Crystal & Space group & measured & Method & Cell length a [Å] & c-axis length [Å] \\
\hline
klockmannite cupric selenide & P63/mmc & a = 3.938, c = 17.25 Å (klockmannite) & PBE & 4.030 & 17.558 \\